[r2SCAN] HfZrO4 (Cmmm), interstitial Mn (remark: a lower state may be missing): number of singly occupied orbitals in the +4 charge state = 3, number of singly occupied orbitals in the +3 charge state = 4, number of singly occupied orbitals in the +2 charge state = 5, number of singly occupied orbitals in the +1 charge state = 4, number of singly occupied orbitals in the -3 charge state = 0.0, m_loc(Mn), q = +4, PAW-sphere projection = 2.79 μB
[PBEsol on r²SCAN geometries] Pt on Ru's site in amorphous Ru50Ti50, mean over sites (remark: not checked against measurements; a learned potential made the glass; sites were chosen for an easy hop of the host's atom): E_b(solute–V_Ru), neighbouring pair, positive for attraction = 0.17 eV, E_m (hop into adjacent Ru vacancy) = 0.57 eV
[r2SCAN] amorphous In-Ga-Zn-O (In:Ga:Zn = 2:3:1), Ga atom (bonded to 4 O; to 5 O without the defect; 3.05 Å from the defect) at an O vacancy holding one H (charge -1; as H on metal; the missing O was bonded to 1 In and 2 Ga; nearest metals Ga at 1.7 Å, In at 1.8 Å, Ga at 2.1 Å, Ga at 3.0 Å and Ga at 3.5 Å) (remark: not checked against measurements; a learned potential made the glass; the structure isn't a minimum in HSE06; metals trap two of the electrons, and in HSE06 such forms are almost never as stable as charge +1; includes a lasting rearrangement of the glass; without the cell's charged background, about 0.2 eV higher per unit of positive charge; with the core hole its sign may differ): Ga 1s binding energy shift without final-state effects, relative to the Ga average in the defect-free film = 0.36 eV, Ga 1s binding energy shift in the initial-state approximation, relative to the same atom without the defect = 0.03 eV
[harmonic transition-state theory on optB88-vdW//rev-vdW-DF2] reaction IrCp(CO)2* → Ir(CO)2* + (Cp)* on Ir(111) precovered with 1.2 (Cp) per nm², 1.61 nm² cell (remark: the same calculation in rev-vdW-DF2 missed its lab check on clean surfaces' barriers; may be too fast, as any rise to the separated fragments isn't counted): decadic logarithm of the reactive sticking coefficient at 300 °C in the absence of blocking by the layer = 0.0
[r²SCAN ΔSCF on r²SCAN+rVV10 geometries] monoclinic HfO2(-111) hydroxylated to 2.3 bridged and 2.3 terminal OH groups/nm², N atom (bonded to 2 C and Si, and to Hf of the surface) of intact adsorbed SiH3(NMe2), coverage 0.76 per nm² (remark: its lab check passed, but had no case like this): N 1s binding energy (referenced to the vacuum level of the adsorbate-free surface, calibrated to one measured line) = 403.27 eV
[transition-state theory on r²SCAN+rVV10] a single Au adatom on Mg(0001) (remark: this method missed its lab check on barriers; the prefactor is assumed, and may be tenfold off): k_ex per path, adatom ↔ surface atom (T = 25 °C) = 350 s⁻¹, k_ex per path, adatom ↔ surface atom (T = 100 °C) = 30000 s⁻¹, k_ex per path, adatom ↔ surface atom (T = 250 °C) = 4.8e+06 s⁻¹, k_ex per path, adatom ↔ surface atom (T = 400 °C) = 8e+07 s⁻¹
[harmonic transition-state theory on r²SCAN+rVV10//rev-vdW-DF2] reaction Ru(C2H5)Cp(CO)2* → Ru(cyclo[CCHCHCHCH])(C2H5)(CO)2* + H* on Ru(10-15) precovered with 8.9 O per nm², 1.69 nm² cell (remark: the same calculation in rev-vdW-DF2 missed its lab check on clean surfaces' barriers; the layer has a lower arrangement that the search missed; the layer rearranges into a higher form than its reference, and a lower one may exist; the search may have missed a lower arrangement of the layer; may be too fast, as any rise to the separated fragments isn't counted): decadic logarithm of the reactive sticking coefficient at 300 °C in the absence of blocking by the layer = 0.0
[r²SCAN+rVV10] 4H polytype SiC(11-20), adsorbed S coverage 3.7 nm⁻² on the initially clean surface, 1.07 nm² cell (remark: from a provisional projection): ICOHP_avg,before of retained Si–C back bonds for surface Si that ends up bonded to 1 added S = -8.52 eV, mean ICOHP of the intact Si–C back bonds after modification, for surface Si bonded to 1 added S = -7.17 eV